Calculated properties

AMSET without the carriers' screening of phonons (r²SCAN's bands fitted to HSE06's, with spin-orbit coupling) run on LiZrNiIn (F-43m), temperature: 600, bands: hse06, carriers: holes, doping: 19 finished: thermoelectric power from AMSET for 10¹⁹ holes/cm³ at 600 K = 521 μV/K, maximum p-type power factor at 600 K from AMSET = 90.1 μW/(cm K²), doping-optimised p-type AMSET power factor along the most favourable axis at 600 K = 90.1 μW/(cm K²), best-to-worst-axis S²σ ratio at 600 K from AMSET, at the hole concentration that maximises the best-axis S²σ = 1.0, ZT_max (p-type, T = 600 K, κph assumed) = 2.34